{"compound": "ZnSnN2", "space_group": "No. 8", "method": "HSE06", "remark": "doubtful: it includes the strain energy of another functional's geometry", "E − E(Pna21 ordering) [meV per atom]": 128.9}